Calculated properties

crystal & space group & system & method & remark & result \\
\hline
reaction Rh(cod)(Cp)* → Rh(cyclo[CH2CH2CHCHCH2CHCHCH])(Cp)* + H* on Rh(111) & - & cod: 1,5-cyclooctadiene & rev-vdW-DF2 & - & length of the breaking C-H bond in the transition state 1.56 Å; transition-state imaginary-mode wavenumber with immobile slab atoms, sign dropped 868 1/cm; net Bader charge on the adsorbate in the activated complex 0.18 e; ΔE_ZPE‡ for the forward reaction -0.14 eV \\
clean CoSi2(111) with the surface stacking sequence Si/Co/Si & - & surface Si atom (bonded to 3 Co and 3 Si, and to C of the adsorbate; 0.1 Å below the adsorbate-free surface's top heavy atom) beside intact adsorbed Pt(MeCp)Me3, coverage 0.91 per nm² & r2SCAN on r2SCAN+rVV10 geometries & - & atoms-in-molecules (AIM) charge on Si in the ground state 0.69 e; Bader charge on Si in the core-hole state, including the charge of the hole -0.22 e \\
Ti2AlN (titanium aluminum nitride) & #194 & substitutional copper on the aluminum site (CuAl) & RPBE on r2SCAN geometries & not checked against measurements & Cu impurity formation energy, referenced to bulk Cu and bulk Al 0.92 eV \\
ZB gallium arsenide & - & gallium vacancy paired with a hydrogen interstitial defect (V_Ga–H_i), charge 0, spin 1, about Cs symmetry, nucleus: Ga with 4 As at 2.45 to 2.47 Å, 2.45 Å from the atom with the most spin, mean of 2 alike & DFT-HSE06 & the ground state is unsure; rough, as it's sensitive to the k-mesh; the isotropic part lacks core polarization & gallium-69 contact hyperfine constant -21.1 MHz; anisotropic part (A∥ − a_iso)/2 of the ⁶⁹Ga hyperfine interaction 3.38 MHz \\
adsorbed H atom on NiSi(111) with mixed Ni–Si termination & - & - & rev-vdW-DF2 & this method missed its lab check & E_f [reference species: H2(g)] -0.61 eV \\
one Sb adatom on unsupported pentagonal single-layer PdSe2 & - & - & r2SCAN+rVV10 & - & stable defect charge q (EF = midgap) 0.00 e \\
an adlayer of CN on Si/Ti-terminated Ti5Si3(0001) & - & 1.44 nm² cell & rev-vdW-DF2 & the surface itself rearranges; at best metastable in rev-vdW-DF2; the program warned about an electronic state & eΦ at an adsorbate coverage of 9.7 per nm² 6.26 eV; average QTAIM (Bader) charge per adsorbate at 9.7 nm⁻² -1.57 e \\
amorphous In-Ga-Zn oxide (In:Ga:Zn = 2:2:1) & - & O atom (of a hydroxyl; neighbours In at 2.08 Å (which has 5 O), In at 2.13 Å (6 O); H at 0.991 Å; 0.99 Å from the defect) at interstitial H (charge -1; as a hydroxyl; nearest metals Ga at 2.4 Å, In at 2.6 Å, In at 2.6 Å, In at 2.6 Å and In at 2.9 Å) & LAK ΔSCF on r2SCAN geometries & a learned potential made the glass; it may ionize in a larger cell; metals trap two of the electrons, and in HSE06 such forms are almost never as stable as charge +1; without the cell's charged background, about 0.2 eV higher per unit of positive charge & O 1s binding energy relative to the average for oxygen in the defect-free film 0.59 eV \\
ordered Hf0.5Zr0.5O2 & #7 & substitutional nitrogen on the oxygen site (NO), polar orthorhombic phase, Hf and Zr in alternate (001) planes, charge +3, on the O site with 2 Zr at 2.04 to 2.16 Å and 1 Hf at 2.13 Å & DFT-r2SCAN & such values missed their lab check & initial-state ΔBE(O 1s) vs. defect-free crystal (single atom at r = 3.1 Å from defect center) 0.46 eV; initial-state ΔEB(O 1s), defective minus perfect crystal, for a single atom 3.2 Å from the defect centre (lower signed value of 2 site types there) 0.46 eV; initial-state chemical shift of the oxygen 1s binding energy, referenced to the perfect lattice, for the atom with the higher value of 2 distinct kinds lying 3.2 Å from the centre of the defect 0.65 eV; initial-state ΔBE(O 1s) vs. defect-free crystal (single atom at r = 3.7 Å from defect center) 0.44 eV; initial-state ΔBE(O 1s) vs. defect-free crystal (single atom at r = 3.8 Å from defect center) 0.65 eV; initial-state ΔBE(O 1s) vs. defect-free crystal (single atom at r = 4.1 Å from defect center) 0.67 eV \\
rutile TiO2 with 2 La for Ti and 1 O vacancy in 8 formula units & - & lowest arrangement found, (001) film at +2% biaxial strain, space group P1, the ideal rutile cell's axes a ≤ b, single domain at 0 K and fixed strain & DFT-PBEsol & the same calculation in r2SCAN+rVV10 missed its lab check; the rutile cell is partly reconstructed; the cell is polar, so this may be a frozen ferroelectric's response; undoped rutile TiO2 comes out much too soft & mean static dielectric constant ε0 32.5; zero-frequency dielectric constant for E ⊥ film plane 33.2; static dielectric constant ε0 in the a direction 31.4; static κ along the b axis 32.6; static permittivity εc 33.6 \\
LiF(100) surface & - & reaction Li* + F* + Zn(C2H5)2(g) → Li vacancy + Li(C2H5)(g) + ZnF(C2H5)(g) at a top Li atom (originally bonded to 5 F), 1.18 nm² cell & RPBE//r2SCAN+rVV10 & r2SCAN+rVV10 missed its lab check on which materials etch & overall reaction energy per removed atom 4.72 eV \\
cerium-doped HfO2 in the polar Pca2_1 phase, Ce on 6.25% of cation sites & - & clamped to the polar phase's (111) plane at -3% biaxial strain, in its own lowest orientation, one quasi-random Hf30Ce2O64 cell & DFT (LDA) & not checked against measurements & theoretical E_gap (counting any defect levels) 2.28 eV \\
the gas-phase reaction SnHCl3 → SnHCl2 + Cl & - & - & ωB97M-V//PBE0-D3(BJ) & - & bond dissociation enthalpy (BDE) at 298 K 366.5 kJ mol⁻¹; Gibbs free energy change of the reaction at 298 K and 1 bar 324 kJ mol⁻¹; Gibbs free energy change of the reaction at 500 K and 1 bar 294 kJ mol⁻¹; Gibbs free energy change of the reaction at 700 K and 1 bar 264 kJ mol⁻¹ \\
slab model of the tetragonal ZrO2 (001) surface (P42/nmc, free-standing, 6 cation layers) & - & indexed on a 3.6 × 3.6 × 5.2 Å cell, 1×2 cell, bare & one-shot HSE06 on r2SCAN+rVV10 orbitals and geometries & this method missed its lab check; the k-mesh can miss a band edge & ionization energy (IE) from the bulk VBM to the mean vacuum level of the two faces 8.84 eV \\
the gas-phase dissociative electron attachment e⁻ + RuH(CO)4 → Ru(CO)4 + H⁻ & - & - & ωB97M-V//ωB97X-D3(BJ) & not checked against measurements & thermodynamic threshold energy at 0 K 1.66 eV \\
gas-phase reaction [GaCl2(SH)]2 → 2 GaCl2(SH) & - & - & r2SCAN-D4//PBE0-D3(BJ) & not checked against measurements & dissociation enthalpy ΔH at 298 K 125.4 kJ mol⁻¹ \\
the gas-phase dissociation HfCl3(NEt2) → HfCl2(NEt2) + Cl & - & - & ωB97M-V//ωB97X-D3(BJ) & not checked against measurements & BDE at 0 K 5.35 eV \\
bare (111) face of copper & - & reaction Ru(EtCp)2 → C14H17Ru* + H* (by C-H scission; Ru(EtCp)2 = bis(ethylcyclopentadienyl)ruthenium) at a full inhibitor layer of 2,2,6,6-tetramethyl-3,5-heptanedione (enol) (bound by Hthd → C11H19O2* + ½ H2; 1.3 per nm²), 1.48 nm² cell, gas at 10 Pa & transition-state theory on rev-vdW-DF2//r2SCAN+rVV10 & not checked against measurements; the inhibitors move aside, over an unknown barrier; with estimated vibrations & kB T² d ln k/dT for the reaction from the adsorbed state at 250 °C 1.41 eV; decadic logarithm of the rate coefficient in s⁻¹ for reaction out of the adsorbed state at 250 °C 0.3; log10(k_−1/s⁻¹) for the reverse step at 250 °C 6.4; log10 γ (γ = reaction probability per collision) at 250 °C -12.7 \\
the gas-phase ion-pair formation e⁻ + InBrI → InI⁺ + Br⁻ + e⁻ & - & - & CCSD(T)//ωB97X-D3(BJ) & not checked against measurements & thermodynamic threshold energy at 0 K 6.98 eV \\
am-SiO2 with a surface OH concentration of 4.1 per nm² & - & O atom (in a molecule with no bond to the surface; bonded to C; one of 6 alike) of intact adsorbed dicobalt hexacarbonyl tert-butylacetylene, coverage 0.69 per nm² & r2SCAN+rVV10 & one small patch, and a learned potential made the glass; the surface is metastable, as it has a lower form & O–C bond length 1.14 Å; z − z(top heavy atom of the adsorbate-free surface) 4.1 Å \\
amorphous-phase HfSiO4 & - & reaction Hf-O + HCl → Hf-Cl + H-O of one molecule with one Hf-O bond, at one 2.24 Å bond picked as typical, with the attacked Hf bonded to 6 O, and the leaving O to 1 Si and 2 Hf at angles of 104° and 127° to the bond, before the molecule comes & r2SCAN+rVV10 & a learned potential made the glass & atoms-in-molecules (AIM) charge on the Hf undergoing attack 2.66 e; net Bader charge on the departing O -1.51 e \\
Y–Ti co-doped polar o-phase ZrO2 (Pca2_1) with Y on 12.5% and Ti on 6.25% of cation sites, compensated by vacancies on 3.12% of O sites & - & stress-free, one quasi-random Zr26Y4Ti2O62 cell & DFT (LDA) & not checked against measurements; the polar phase is strongly distorted & a-axis lattice constant 5.167 Å; b 5.059 Å; cell length c 5.060 Å \\
P substituting for Al at the Σ5 (310)[001] symmetric tilt grain boundary in CsCl-type RuAl & - & one solute atom per 0.84 nm² & DFT-r2SCAN & not checked against measurements & solute binding energy at the most stable site relative to a substitutional site in bulk RuAl, negative if bound -0.61 eV \\
a-InGaZnO (In:Ga:Zn = 1:1:2) & - & In atom (neighbours O at 2.04, 2.12, 2.13, 2.30, 2.36 and 2.38 Å; nearest metal Zn at 2.99 Å; 3.72 Å from the defect) at an O vacancy (charge +1; the missing O was bonded to 1 In and 3 Zn; nearest metals Zn at 1.9 Å, In at 1.9 Å, Zn at 2.3 Å, Zn at 2.5 Å and Zn at 3.5 Å) & HSE06 on r2SCAN geometries & not checked against measurements; a learned potential made the glass; this method's Ga and In couplings were 30 to 70% too small in two measured radicals; the isotropic part lacks core polarization; this form is never the stable one in HSE06 & ¹¹⁵In isotropic hyperfine coupling constant 17.0 MHz; principal hyperfine parameter Aii of ¹¹⁵In (smallest in magnitude) 15.4 MHz; second-strongest principal hyperfine coupling to the indium-115 nucleus 16.0 MHz; largest-magnitude principal value of the ¹¹⁵In hyperfine tensor 19.6 MHz \\
electron-induced heterolytic cleavage NiF2 → NiF⁺ + F⁻ in the gas phase & - & - & B2GP-PLYP-D3(BJ)//ωB97X-D3(BJ) & not checked against measurements & thermodynamic threshold energy at 0 K 10.94 eV \\
gaseous LuS & - & name: lutetium monosulfide & ωB97M-V//ωB97X-D3(BJ) & - & energy change of the cation on relaxation from the neutral geometry -0.02 eV; ΔE_relax (anion, neutral geometry → anion geometry) -0.08 eV \\
a-InGaZnO (In:Ga:Zn = 4:2:3) & - & H atom (neighbours In at 1.84 Å (which has 6 O), In at 1.87 Å (5 O); nearest O at 2.73 and 2.74 Å) at an O vacancy holding one H (charge -1; as H on metal; the missing O was bonded to 2 In and 1 Ga; nearest metals In at 1.9 Å, In at 2.1 Å, Ga at 2.9 Å, In at 3.1 Å and Ga at 3.2 Å) & HSE06 on r2SCAN geometries & such values missed their lab check, which had only other elements; a learned potential made the glass; it may ionize in a larger cell; metals trap two of the electrons, and in HSE06 such forms are almost never as stable as charge +1; includes a lasting rearrangement of the glass & ²H quadrupolar coupling constant (C_Q) 0.069 MHz; η (EFG) 0.20 \\
freestanding (010)-oriented HfO2 thin film 2 cation layers thick, cut from the ferroelectric orthorhombic Pca2_1 phase & - & polar axis c, in-plane lattice relaxed, with areas as cut, bare & PBEsol on r2SCAN+rVV10 geometries & not checked against measurements; the film left that phase as it relaxed, and what it became depends on the search & slab energy in excess of the bulk crystal divided by the total area of both surfaces 1.685 J/m²; E_rel (reference: bulk monoclinic P21/c) 1444.5 meV per cation; absolute value of the vacuum-level discontinuity across the film 0.01 eV \\
isolated Kr⁰–Tl⁰ atom pair & - & lowest electronic state found, spin-unrestricted & scalar-relativistic r2SCAN & - & number of spin-up minus spin-down electrons with the atoms 2.4 Å apart 1; number of spin-up minus spin-down electrons with the atoms 2.6 Å apart 1; number of spin-up minus spin-down electrons with the atoms 2.8 Å apart 1; number of spin-up minus spin-down electrons with the atoms 3 Å apart 1; number of spin-up minus spin-down electrons with the atoms 3.25 Å apart 1; number of spin-up minus spin-down electrons with the atoms 3.5 Å apart 1 \\
the gas-phase reaction Nb(O)H3 → Nb(O)H2 + H & - & - & ωB97M-V//PBE0-D3(BJ) & not checked against measurements & bond dissociation enthalpy (BDE) at 298 K 286.4 kJ mol⁻¹; Gibbs free energy change of the reaction at 298 K and 1 bar 249 kJ mol⁻¹; Gibbs free energy change of the reaction at 500 K and 1 bar 223 kJ mol⁻¹; Gibbs free energy change of the reaction at 700 K and 1 bar 196 kJ mol⁻¹ \\
H_i in a-In-Ga-Zn-O (In:Ga:Zn = 5:1:6) & - & 162-atom sample no. 3, Fermi level at the conduction band minimum, against ½H2 & DFT-r2SCAN & a learned potential made the glass; not checked against measurements & site-minimum formation energy, charge +1 -1.62 eV; energy of formation at the most favourable site (charge -1, only the hydride included at -1) 0.82 eV \\
amorphous Al2O3 film surface with an areal OH density of 7.2/nm² & - & reaction OH* + benzotriazole → C6H4N3* + H2O, 1.11 nm² cell, gas at 10 Pa & transition-state theory on ωB97M-V//r2SCAN+rVV10 & r2SCAN+rVV10 missed its lab check on sticking probabilities; a higher saddle may lie on the way; includes a surface proton's move; one patch of a glass that a learned potential made; other bonds change too; the slab has a lower form & kB T² d ln k/dT for the reaction from the adsorbed state at 250 °C 0.51 eV; decadic logarithm of the rate coefficient in s⁻¹ for reaction out of the adsorbed state at 250 °C 7.4 \\